compound  symmetry  case  theory  remark  result
C11b MoU₂  -  -  DFT-HSE06  -  density of electronic states g(E) within roughly 0.2 eV on either side of the Fermi level 1.476 states/eV per atom; mean carrier speed at the Fermi energy 3.120 10⁵ m/s
C4Cl6  C2/m  -  r²SCAN+D3(BJ)  doubtful  mean atomic volume 25.5 A^3/atom
body-centered cubic molybdenum  -  +2.4% uniaxial strain along [001], other dimensions held  DFT-r2SCAN  -  mean nearest-neighbour (NN) spacing 2.753 angstrom; shortest bond length from Mo to its first coordination sphere 2.753 angstrom; maximum distance from Mo to its first-shell neighbors 2.753 angstrom
tetragonal carbon bisulfide (CS₂)  P4₂/mnm, No. 136  at 1.5 GPa  r²SCAN+D3(BJ)  -  calculated direct gap Eg,dir 2.804 eV
cubic Cu₂YAl  Fm3̄m, No. 225  -  PET-OMAD-S (machine-learned potential)  -  bulk modulus K 95 GPa
hexagonal Co₃VB₂  P6/mmm, No. 191  -  DFT-HSE06  -  mean atomic volume 9.1 A^3/atom
triclinic Ba₂OHI  P1̄, No. 2  P-1 order with 57% unlike pairs  DFT-HSE06  -  calculated band gap 4.17 eV
monoclinic Ti₃SrBa₂O₉  Cm, No. 8  -  DFT-PBEsol  doubtful  hole conductivity effective mass (directional harmonic mean) 1.167 m0